Calculated properties

RPBE gives an O guest atom in an interstitial hole of the asymmetric 64° (8 -9 1 12)/(3 2 -5 -18) grain boundary of A3 (hcp) Ru (site ranked 134 of 159 from the most stable by a learned potential, 0.8 solute atoms per nm²) (remark: not checked against measurements) a segregation energy, E_seg = E(segregated) − E(most stable site in bulk Ru) of -0.28 eV.